DFT results

Li2SnF6 (space group P-31m)
functional: DFT-r2SCAN
principal component of the electric field gradient at the lithium site: -0.039 ×10²¹ V/m²
EFG asymmetry parameter η at the Li site: 0.00
Li quadrupolar coupling constant CQ (absolute value): 0.037 MHz
highest NQR transition frequency for Li: 0.019 MHz
principal component of the electric field gradient at the tin site: -1.32 ×10²¹ V/m²
EFG asymmetry parameter η at the Sn site: 0.00

Y₂Cu₄Zn₃Al (space group P-4m2, No. 115)
functional: DFT-r2SCAN
optical absorption per unit volume of a small spherical particle in water between 400 and 700 nm: 32 μm²/μm³
optical absorption per unit volume of a small spherical particle in water between 700 and 1350 nm: 2.6 μm²/μm³